compound & symmetry & system & functional & remark & result \\
\hline
TaNbCN & R3m & +4.5% shear deformation between [1$\bar{1}$00] and [0001] & SevenNet-0 (machine-learned potential) & - & total energy per atom referenced to zero strain 7.829 meV per atom; shearing stress 5.436 GPa \\
WTe$_{2}$ & - & two-dimensional crystal, in-plane strain: -1%, biaxial & SevenNet-0 (machine-learned potential) & - & total energy per atom referenced to zero strain 1.617 meV per atom; mean normal membrane stress (tension positive) -0.720 N/m \\
MnCoPtNi & Pmmm & biaxially strained by +3% in the (001) plane & DFT-LDA & doubtful & total energy per atom referenced to zero strain 21.85 meV per atom; avg. in-plane stress (+ = tension) 9.808 GPa \\
AuLi$_{2}$AsTe$_{4}$ & P$\bar{4}$2m & biaxially strained by -2.4% in the (110) plane & SevenNet-0 (machine-learned potential) & - & total energy per atom referenced to zero strain 1.879 meV per atom; avg. in-plane stress (+ = tension) -0.421 GPa \\
beta-AgBiSe$_{2}$ & - & uniaxial strain ∥ [0001]: +3%, transverse dimensions constant & GGA-PBE & - & total energy per atom referenced to zero strain 4.595 meV per atom; applied uniaxial stress (σ > 0 for tension) 1.908 GPa \\
GeO$_{2}$ & C222$_{1}$ & biaxially strained by -1% in the (001) plane & PET-MAD-S 1.6 (machine-learned potential) & - & total energy per atom referenced to zero strain 0.720 meV per atom; avg. in-plane stress (+ = tension) -0.707 GPa \\
Al$_{2}$ZrO$_{5}$ & Cmcm & biaxially strained by +3% in the (001) plane & PET-OMat-S (machine-learned potential) & - & total energy per atom referenced to zero strain 17.33 meV per atom; avg. in-plane stress (+ = tension) 7.942 GPa \\
TiPtSTe3 & - & sheet, -0.75% biaxial strain in its plane & PET-OMat-S (machine-learned potential) & - & total energy per atom referenced to zero strain 0.846 meV per atom; mean normal membrane stress (tension positive) -0.472 N/m \\